Simulation summary

| compound | system | method | remark | quadrupole coupling C_Q of ¹¹⁵In [MHz] | field-gradient asymmetry η |
|---|---|---|---|---|---|
| amorphous InGaZnO4 quenched at 270 K/ps | In atom (bonded to 5 O and 1 H; to 5 O without the defect; 1.98 Å from the defect) at interstitial H (charge -1; as H on metal; nearest metals Zn at 1.7 Å, In at 2.0 Å, Zn at 2.1 Å, Ga at 2.7 Å and Ga at 3.4 Å) | r²SCAN | such values missed their lab check, which had only other elements; a learned potential made the glass; usually not the lowest form at this charge | -112 | 0.78 |